DFT results

Q: What does PBEsol give for the band of the antisymmetric C-H stretch of CH2 bonded to two C (mixed with the antisymmetric C-H stretch of CH2 bonded to C and Si; antisymmetric C-H stretch of CH3 bonded to C; one mode per cell) at the reacting site after the step O-H* + O-Si(nPr)Cl2* → (O)2Si(nPr)Cl* + HCl (earlier: Si(nPr)Cl3 binds at O-H and loses Cl as HCl) on a-SiO₂ surface at a coverage of 4.1 OH/nm² (computational cell 1.5 nm² in area) (remark: such values missed their lab check in r2SCAN+rVV10; one small patch, and a learned potential made the glass; the product may have lower forms)?
A: The harmonic vibrational wavenumber ν̃ is 2995 1/cm.